First-principles data

DFT-LDA predicts that 211 MAX phase Zr2AlC (remark: doubtful: it includes the strain energy of another functional's geometry) has a ΔE_f of -0.71 eV per atom.

r2SCAN meta-GGA gives orthorhombic Pb2ZrHfO6 (Pmm2) a ΔE_f of -2.73 eV per atom.

rVV10 predicts that InAuB2C2 (P-3m1) has a ΔE_f of 0.41 eV per atom.

WC predicts that cubic AgCuCoSn (F-43m) has a ΔE_f of 0.23 eV per atom.

DFT (PBE) predicts that HfSi2O6 (C2/c) has a ΔE_f of -3.04 eV per atom.

DFT (PBE) predicts that cubic BaCd3S4 (Pm-3m) has a ΔE_f of -0.70 eV per atom.

MACE-MPA-0 (machine-learned potential) gives rhombohedral ZrSi6C4Ge3 (R3m) a ΔE_f of 0.04 eV per atom.

MACE-MPA-0 (machine-learned potential) gives orthorhombic RbAuSe (Cmcm) a ΔE_f of -0.77 eV per atom.

DFT (PBEsol) gives orthorhombic TiVGe2Si2 (F222) a ΔE_f of -0.47 eV per atom.

r2SCAN meta-GGA predicts that monoclinic TaPO (P21/c) has a ΔE_f of -1.53 eV per atom.

r2SCAN meta-GGA gives tetragonal ZnCdO2 (P4/mmm) a ΔE_f of -1.28 eV per atom.

DFT (PBE) predicts that GeMn2O4 (Fd-3m) (remark: not the ground state) has a ΔE_f of -1.44 eV per atom.